- monoclinic hafnium oxide in P2₁/c, (Si_Hf–Si_Hf) defect complex, charge -1, spin 1/2, about C1 symmetry, nucleus: O with 3 Hf at 2.11 to 2.21 Å, 2.59 Å from the atom with the most spin: HSE06 (remark: this charge is never the stable one) a_iso(¹⁷O) -40.1 MHz, anisotropic ¹⁷O hyperfine coupling constant b (A∥ = a + 2b) -6.87 MHz, oxygen-17 quadrupole coupling constant (QCC) 0.94 MHz, η 0.60, Voronoi spin population of the atom 0.060 electrons, s contribution to the site's PAW-sphere spin magnetisation 0.005 electrons